PBEsol predicts that F at the O position (F_{O}) in NaNO2 (Imm2, #44) (sublattice concentration 1/16) has a M_tot per cell of 1 Bohr magnetons and a largest on-site spin moment of 0.458 Bohr magnetons.
r²SCAN+D4 predicts that a neutral O interstitial defect (O_{i}) in CaSb2 (Cmcm, #63) (periodic cell with 30 atoms) has a DOS near E_F (about ±0.4 eV) of 0.238 states/eV per atom.